DFT results

| Compound | Space group | System | Theory | Remark | Equilibrium activation energy of diffusion by Si vacancies, from its most stable site (Ti-rich) [eV] | Equilibrium activation energy of diffusion by Si vacancies, from its most stable site (Si-rich) [eV] |
|---|---|---|---|---|---|---|
| TiSi | Pnma | dissolved Cu, rich limits set by the pure elements or spontaneous vacancies, ignoring other compounds | optB86b-vdW on r2SCAN geometries | the same calculation in r2SCAN missed its lab check; this route is in doubt | 4.06 | 5.60 |